We ran r²SCAN on O migration by the vacancy mechanism in WSe2 (P63/mmc) (bulk 2H, on Se's site, paired with a vacancy of Se, charge 0) and found that its migration barrier in the (0 0 1) plane is 3.49 eV and its highest solute-jump saddle-point energy Esp is 3.49 eV.
We ran RPA+ on HSE06's orbitals on migration of the Fe interstitial in titania (rutile, q = +3, unpaired electrons: 3) (remark: The test that the top is a first-order saddle didn't settle; If the spin changes on the way, to 5 unpaired electrons, the barrier in r2SCAN could be as low as 0.20 eV; In HSE06 the form with 5 unpaired electrons is 0.30 eV lower, and its own barrier is 0.24 eV; this method missed its lab check) and found that its Em along [0 0 1] is 0.69 eV.